| Crystal | Case | Functional | Remark | Shortest bond from adsorbate Sn to surface Cu [Å] |
|---|---|---|---|---|
| Sn(tBu)(NMe2)3 adsorbed on bare Cu(111) | non-dissociative adsorption, θ = 0.67 nm⁻² | vdW-DF2 | partly dissociated, with a bond stretched by over 18%; at best metastable, as a reacted form is lower in r2SCAN+rVV10 | 2.75 |